Calculated properties

1. hydroxylated m-ZrO2(-111) slab carrying 4.5 bridging OH per nm², reaction O-H* + HfCl4 → O-HfCl3* + HCl at a full inhibitor layer of trimethoxy(propyl)silane (bound by Si(nPr)(OMe)3 + H* → SiC5H13O2* + CH4O; 2.3 per nm²), less one molecule per cell,, 1.33 nm² cell, gas at 10 Pa: transition-state theory on r²SCAN+rVV10 (remark: not checked against measurements; no saddle was found; the products lie above the transition state; with estimated vibrations) log10 of the net rate per site in s⁻¹, ignoring competing reactions (150 °C) 2.0, log10 of the net rate per site in s⁻¹, ignoring competing reactions (250 °C) 4.0, log10 of the net rate per site in s⁻¹, ignoring competing reactions (350 °C) 4.1
2. reaction Rh(hfac)(CO)2* → Rh(CF3C(O)CC(CF3)O)(CO)2* + H* on Rh(111), hfac: hexafluoroacetylacetonate: r²SCAN+rVV10//rev-vdW-DF2 (remark: the same calculation in rev-vdW-DF2 missed its lab check; the slab's lower magnetic state isn't used) activation barrier from the adsorbed reactant 1.48 eV, energy of the transition state relative to the gas-phase reactant -2.78 eV
3. amorphous In-Ga-Zn-O (In:Ga:Zn = 2:1:2), O atom (bonded to 1 In and 2 Zn; 1.73 Å from the defect) at interstitial H (charge -1; as a hydroxyl; nearest metals Zn at 2.6 Å, In at 2.7 Å, In at 2.7 Å, In at 2.8 Å and Zn at 3.0 Å): HSE06 on r²SCAN geometries (remark: such values missed their lab check; a learned potential made the glass; metals trap two of the electrons, and in HSE06 such forms are almost never as stable as charge +1; includes a lasting rearrangement of the glass; the sign means little, as η is near 1) quadrupole coupling C_Q of ¹⁷O -3.34 MHz
4. isolated system of one neutral tin atom and one neutral hafnium atom, lowest electronic state found, spin-unrestricted: scalar-relativistic r²SCAN (remark: spin-contaminated, so the true ground state's may differ) net number of unpaired spins (1.6 Å apart) 0.00, net number of unpaired spins (1.8 Å apart) 0.00
5. AlH2Cp adsorbed on Al-terminated RuAl(100): r²SCAN+rVV10//rev-vdW-DF2 (remark: the same calculation in rev-vdW-DF2 missed its lab check) formation energy (against AlH2Cp(g)) -2.69 eV, formation energy (against Al(s), CH4(g) and H2(g)) 4.72 eV
6. gas-phase reaction SbH2(vinyl) → SbH2 + vinyl: ωB97M-V//PBE0-D3(BJ) (remark: not checked against measurements) bond dissociation enthalpy at 298 K 268.4 kJ/mol, Gibbs energy of reaction at 298 K and 1 bar 220 kJ/mol, Gibbs energy of reaction at 500 K and 1 bar 186 kJ/mol, Gibbs energy of reaction at 700 K and 1 bar 154 kJ/mol
7. F atom loss from gas-phase C2F5CH=CH2 to form CF3CFCHCH2, parent molecule: 3,3,4,4,4-pentafluoro-1-butene: r²SCAN-D4//ωB97X-D3(BJ) (remark: not checked against measurements) bond dissociation energy at 0 K 4.16 eV
8. gas-phase reaction [NbF5]2 → 2 NbF5: ωB97M-V//PBE0-D3(BJ) (remark: not checked against measurements) dissociation enthalpy at 298 K 93.3 kJ/mol, Gibbs energy of reaction at 298 K and 1 bar 42 kJ/mol, Gibbs energy of reaction at 500 K and 1 bar 5 kJ/mol, Gibbs energy of reaction at 700 K and 1 bar -30 kJ/mol
9. one additional Co atom in an amorphous borosilicate network with four B atoms per 15 Si atoms, charge 0, mean over cells: HSE06 on r²SCAN geometries (remark: not checked against measurements; the glass is a bond-switching model; an electronic state is unsure) barrier to migrate 10 Å from its lowest site 1.31 eV
10. amorphous WO3 with 4.1 OH per nm² (a model of tungsten's native oxide), dichlorobis(cyclopentadienyl)hafnium adsorbed, 1.46 nm² cell, gas at 10 Pa: transition-state theory on r²SCAN+rVV10 (remark: not checked against measurements; one patch of a glass that a learned potential made) log10 of the equilibrium fractional coverage by the intact molecule, ignoring reactions (250 °C) -5.0
11. stepped (0001) surface of 4H-SiC (bilayer step height), all other surface sites capped by H, reaction N2(g) → N2* (addition to dangling bonds; one N atom bonds to each site) at two neighbouring atoms of a step's edge (bare C and bare C), 2.62 nm² cell: RPBE//r²SCAN+rVV10 (remark: r2SCAN+rVV10 missed its lab check on barriers; a spin crossing wasn't calculated; its electronic state is in doubt) activation barrier (from the adsorbed state) 1.29 eV, transition-state energy (relative to the separated reactants) 1.35 eV, reverse barrier (from an intermediate) 0.77 eV, overall barrier (largest rise from any state to a later one) 1.35 eV
12. one N atom replacing one O atom in amorphous In-Ga-Zn oxide (In:Ga:Zn atomic ratio 2:2:1), at an O site originally bonded to In at 2.10 Å, In at 2.11 Å, In at 2.16 Å, In at 2.65 Å, Fermi level at the conduction band minimum, against ½N2 and ½O2: DD-PBE0 (remark: a learned potential made the glass; not checked against measurements, and a related check on crystals missed; a single hole may be bound too weakly; one site in one model) formation energy (charge 0) 4.71 eV
13. the reaction SiClN(CH3)2* → N(CH3)2* + SiCl* on Si-terminated TiSi(210) (axes b < c < a): RPBE//rev-vdW-DF2 (remark: not checked against measurements) reaction energy (each species adsorbed separately) 0.68 eV
14. zinc-blende Ge0.5Si0.5, Ge-site Fe, ordered model, neutral, 1e20 defects/cm³: HSE06 (partly with r²SCAN force constants) + T-matrix and Boltzmann transport (remark: the same calculation in r2SCAN missed its lab check; from a small supercell, whose images affect the defect strongly; the real, disordered material conducts heat much less well) reduction of the lattice thermal conductivity at 300 K 38 %, added thermal resistivity at 300 K 4.6 m K/kW
15. oxygen-vacancy–hydrogen complex near the interface of an amorphous HfO2 film on amorphous In2O3, 6.5 Å into the amorphous In2O3 from interface 1: HISS (remark: one site in one model; shallow levels aren't counted; the passivant doesn't stay bonded at the defect; a nearby site is lower; a lower state of another sort isn't counted; its depth differs with its charge) stable charge across the gap of amorphous In2O3 3 e
16. gas-phase dissociative ionization e⁻ + SnMe(NH2)3 → Sn(NH2)3⁺ + CH3 + 2 e⁻: r²SCAN-D4//ωB97X-D3(BJ) (remark: not checked against measurements; a structure keeps a stray imaginary mode) thermochemical threshold energy at 0 K 9.19 eV
17. one Na atom adsorbed on 2% biaxially tensile-strained free-standing pristine monolayer 1H-MoS2, where it lands: r²SCAN+rVV10 (remark: this method missed its lab check) distance from the sheet's mid-plane 3.55 Å
18. overall reaction Ru(PF3)5(g) + 15 HCOOH(g) → Ru(s) + 15 CO2(g) + 5 PH3(g) + 15 HF(g): optB88-vdW//rev-vdW-DF2 (remark: this method missed its lab check, putting depositions too far uphill) electronic reaction energy 9.51 eV, reaction free energy with each gas at 1 bar (200 °C) -4.64 eV, reaction free energy with each gas at 1 bar (300 °C) -7.18 eV, reaction free energy with each gas at 1 bar (400 °C) -9.74 eV
19. chlorinated monoclinic HfO2(-111), with 2.3 terminal Cl and 6.9 bridging Cl per nm², surface O atom (bonded to 4 Hf; 3.1 Å below the surface's top heavy atom; one of 3 alike): r²SCAN on r²SCAN+rVV10 geometries Bader charge of O (ground state) -1.33 e, Bader charge of O (with the core hole, counting its charge) -0.82 e
20. amorphous SiO2 with 4.1 OH/nm², reaction Ru(dmbd)(CO)3 → Ru(dmbd)(CO)2* + CO (Ru(dmbd)(CO)3 = tricarbonyl(2,3-dimethylbutadiene)ruthenium) at a full inhibitor layer of trimethoxy(propyl)silane (bound by Si(nPr)(OMe)3 + H* → SiC5H13O2* + CH4O; 2.8 per nm²), less one molecule per cell,, 1.45 nm² cell: r²SCAN+rVV10 (remark: not checked against measurements; from a constrained structure, not a true saddle; one patch of a glass that a learned potential made; the products lie above the transition state; the slab has a lower form) transition-state energy (relative to the separated reactants) 1.26 eV
21. W (Im-3m), step along [1-11] on the (110) surface, unreconstructed, one layer high, from the vicinal (5 4 -1) surface with terraces 11.6 Å wide: LDA on rescaled PBEsol geometries (remark: the same calculation in r2SCAN+rVV10 missed its lab check) step formation energy per period 550 meV, step formation energy per length 202.1 meV/Å
22. cubic BAs (F-43m, No. 216), B-site Ru, charge +1, no free-carrier scattering: r²SCAN + T-matrix and Boltzmann transport (remark: this method missed its lab check on dopants that give free carriers) lattice thermal conductivity at 300 K (1e17 defects/cm³) 1420 W/(m K), lattice thermal conductivity at 300 K (1e18 defects/cm³) 1210 W/(m K), lattice thermal conductivity at 300 K (1e19 defects/cm³) 567 W/(m K), lattice thermal conductivity at 300 K (1e20 defects/cm³) 151 W/(m K), lattice thermal conductivity at 300 K (1e21 defects/cm³) 46.9 W/(m K)
23. the aqueous oxidation of the In-Sb bond of InCl2(H2O)-SbH2 (a cluster model of InSb) by H2O2, 3 further explicit waters, etchant at 1 mol/L, multistep oxidation: ωB97M-V/SMD//B3LYP-D4 (remark: this method missed its lab check; includes the metal's uptake of water; the metal may hold too few waters) electronic energy of the reactant complex relative to the separated reactants -50.1 kJ/mol, electronic energy of the first intermediate relative to the separated reactants (with the bond whole and no new group other than water on the metal after the oxidant has split) -274.0 kJ/mol, electronic energy of the second transition state relative to the separated reactants (2 H transfers) -257.9 kJ/mol, electronic energy of the second intermediate relative to the separated reactants (with the bond whole and no new group other than water on the metal after the oxidant has split) -310.5 kJ/mol, electronic energy of the product complex relative to the separated reactants -348.0 kJ/mol
24. amorphous In-Ga-Zn-O (In:Ga:Zn = 1:2:1), O atom (bonded to 3 In and 1 Ga; 3.45 Å from the defect) at interstitial H (charge +1; as a hydroxyl; nearest metals Zn at 2.4 Å, Ga at 2.4 Å, In at 2.4 Å, Ga at 2.8 Å and In at 2.8 Å): LAK on r²SCAN geometries (remark: such values missed their lab check; a learned potential made the glass) quadrupole coupling C_Q of ¹⁷O 1.46 MHz
25. the gas-phase reaction MoCl5 → MoCl4 + Cl: RPBE//PBE0-D3(BJ) reaction enthalpy at 298 K 185.3 kJ/mol
26. aqueous conversion of [Al(C2H4NO2)2(H2O)2]⁺ (octahedral, singlet, ligand bound by 2 amine N and 2 carboxyl O) to [Al(C2H4NO2)(C2H5NO2)(OH)(H2O)2]⁺ (octahedral, singlet, ligand bound by 1 amine N and 2 carboxyl O, protonated at amine N), balanced by liquid water; ligand, in any protonation state: glycinate: ωB97M-V/SMD//B3LYP-D4 with no outer waters (remark: not checked against measurements) standard Gibbs energy change at 25 °C 17.6 kJ/mol
27. zircon-type HfSiO4, vacancy on the O sublattice, in its lowest form at each charge: DD-r²SCAN (remark: the spin is unsure; not checked against measurements) transition level above valence band (0/-2) 7.20 eV, pressure coefficient of the transition level's height above the valence band (0/-2) 14 meV/GPa, pressure coefficient of the transition level's depth below the conduction band (0/-2) 10 meV/GPa
28. Si(111), with one OH on each top Si atom, surface Si atom (bonded to O and 3 Si; 1.7 Å below the surface's top heavy atom; one of 9 alike): HSE06 ΔSCF on r²SCAN+rVV10 geometries (remark: an idealized termination) core-level Si 2p3/2 binding energy (from the vacuum level, calibrated to one measured line) 104.55 eV, core-level Si 2p3/2 binding-energy shift (relative to the substrate's own line) 0.76 eV
29. bixbyite In2O3, pair made of In-site Ge and O-site N, charge 0, on the In site with 6 O at 2.18 Å, atom: In with 1 N at 2.15 Å and 5 O at 2.15 to 2.26 Å, 2.1 Å from the defect: PBEsol ΔSCF on r²SCAN geometries (remark: such values missed their lab check, which had only other elements) core-level In 3d binding-energy shift (relative to the same site in the perfect crystal) -0.24 eV, core-level In 3d binding-energy shift (relative to the mean over In's sites in the perfect crystal) -0.23 eV
30. B–O bond cleavage in the borosilicate glass cluster model [B(OH)2F-OSiH3]⁻ by OH⁻ in aqueous solution, 3 further explicit waters, etchant at 1 mol/L, dissociative path: ωB97M-V/SMD//B3LYP-D4 (remark: this method missed its lab check; continuum solvation is poor at so high a charge) Gibbs energy of the reactant complex relative to the separated reactants (25 °C) 31.2 kJ/mol, Gibbs energy of the first transition state relative to the separated reactants (B-O breaks, 25 °C) 74.9 kJ/mol, Gibbs energy of the intermediate relative to the separated reactants (with the bond broken and nothing in its place, 25 °C) 39.2 kJ/mol, Gibbs energy of the second transition state relative to the separated reactants (B-O forms and 2 H transfers, 25 °C) 79.9 kJ/mol, Gibbs energy of the product complex relative to the separated reactants (25 °C) 6.7 kJ/mol
31. isolated system of one neutral strontium atom and one neutral zirconium atom, lowest electronic state found, relative to the separate atoms: scalar-relativistic PBE0 (remark: not checked against measurements) interaction energy (0.7 Å apart) 753.9 eV, interaction energy (0.8 Å apart) 478.1 eV, interaction energy (0.9 Å apart) 310.7 eV, interaction energy (1 Å apart) 204.1 eV, interaction energy (1.1 Å apart) 135.9 eV, interaction energy (1.2 Å apart) 90.72 eV
32. Me-amd* + SiI* formation from SiIN(C(CH3)(NCH3))(CH3)* on (110)-oriented, Ru/Si-terminated RuSi in its CsCl-type phase, Me-amd: N,N'-dimethylacetamidinate: rev-vdW-DF2 (remark: the saddle has no imaginary mode on a rigid slab) N-Si distance in the transition state (breaking bond) 2.79 Å, net Bader charge on the adsorbate in the transition state -0.32 e, zero-point correction to the forward barrier -0.02 eV